When Pt5Ge (P-1) is calculated with DFT (r2SCAN), the ε_1 at 633 nm is -9.7 and the imaginary part of the relative permittivity at 633 nm is 24.

When SnCu3Br2F6 (C2/m) is calculated with r2SCAN+U, the electronic density of states N(E_F) with SO coupling is 0.19 per eV per atom.

When BiGa14In (Amm2) is calculated with DFT (r2SCAN), the N_5s(E_F) of In in states/(eV·In atom) is 0.12, the N_5p(E_F) of In in states/(eV·In atom) is 0.32, the N_4s(E_F) of Ga in states/(eV·Ga atom) is 0.097, the N_4p(E_F) of Ga in states/(eV·Ga atom) is 0.29, the N_6s(E_F) of Bi in states/(eV·Bi atom) is 0.048 and the N_6p(E_F) of Bi in states/(eV·Bi atom) is 0.39.

We ran DFT (r2SCAN) on CrHgTeO6 (C2/c) and found that its E_form is -1.28 eV per atom.

When GaFr3F6 (Fm-3m) is calculated with r2SCAN with spin–orbit coupling, the E_g (r2SCAN+SOC) is 5.98 eV.

When CuAcO3 (Pm-3m) is calculated with DFT (r2SCAN), the electron occupation of the 2p subshell per oxygen atom is 4.8 and the O 2p-band center vs. E_F (occupied states) is -2.70 eV.

We ran DFT (r2SCAN) on Ga2Cu2ZrHf (P-6m2) and found that its bulk modulus B_0 is 136 GPa.

When Ac5As2O10Cl (C2/m) is calculated with DFT (r2SCAN), the electric field gradient V_zz at As is -25.5 ×10²¹ V/m², the EFG asymmetry parameter η at the As site is 0.15, the magnitude of C_Q(As) is 192 MHz, the highest ν_NQR(As) is 96.3 MHz, the electric field gradient V_zz at Cl is -3.30 ×10²¹ V/m² and the EFG asymmetry parameter η at the Cl site is 0.77.

We ran r2SCAN+rVV10 on Np2UCs2Te6 (C2/m) and found that its magnitude of the U spin magnetic moment with spin-orbit coupling is 2.17 Bohr magnetons, its magnitude of the Np spin magnetic moment with spin-orbit coupling is 3.63 Bohr magnetons and its total m_s (with SOC) is 9.67 μB per formula unit.

When V2W (Fd-3m) is calculated with DFT (r2SCAN) (remark: metallic, and in good metals electrons carry most of the heat), the ratio of bulk modulus to shear modulus is 2.46, the longitudinal speed of sound is 5.84 km/s, the transverse sound velocity is 3.00 km/s, the Debye velocity is 3.36 km/s, the θ_D is 414 K and the theoretical minimum κ_L is 1.1 W m⁻¹ K⁻¹.

We ran DFT (r2SCAN) on Zn3Cu2PtHf3 (P-62m) and found that its density of electronic states at ε_F is 0.64 per eV per atom.

We ran DFT (r2SCAN) on AgCaSr3 (Cm) and found that its V/N is 43.7 Å³ per atom.

When Ce4O4Br3Cl (Amm2) is calculated with r2SCAN+rVV10, the E above hull is 4 meV per atom, the cohesion energy is 6.16 eV per atom and the D_calc is 6.17 g/cc.

We ran DFT (r2SCAN) on La3TaO7 (P-1) and found that its C44 is 66.1 GPa, its C55 is 84.3 GPa, its C66 is 66.8 GPa, its C14 is 3.7 GPa, its C15 is -1.8 GPa and its C16 is 1.7 GPa.

When SnAlLa3 (C2/m) is calculated with DFT (r2SCAN), the plasma energy ħω_p is 1.52 eV, the v_F,rms is 2.31 ×10⁵ m/s, the product of electrical resistivity ρ and carrier mean free path λ is 55.2 ×10⁻¹⁶ Ω m², the smallest intraband plasma frequency is 1.18 eV, the ω_p,max is 1.89 eV and the ρ_0λ along the best axis is 40.1 ×10⁻¹⁶ Ω m².

When BaLi2SiSe4 (I-42m) is calculated with r2SCAN+rVV10, the computed bandgap is 2.32 eV. In the lab, it shows a band gap of 2.47 eV (tetragonal).